Calculated properties

[harmonic transition-state theory on optB88-vdW//rev-vdW-DF2] CH3CH(CH3)OH(ads) → CH3C(CH3)OH(ads) + H(ads) on Ru(0001) with 1.3 nm⁻² of preadsorbed 2,4-dimethylpentadienyl, 1.59 nm² cell, dmpd: 2,4-dimethylpentadienyl (remark: the same calculation in rev-vdW-DF2 missed its lab check on clean surfaces' barriers; any barrier to entering the layer is left out; may be too fast, as any rise to the separated fragments isn't counted): log10 γ (reaction probability per gas-phase collision with the surface, no blocking by the layer, 300 °C) = -4.1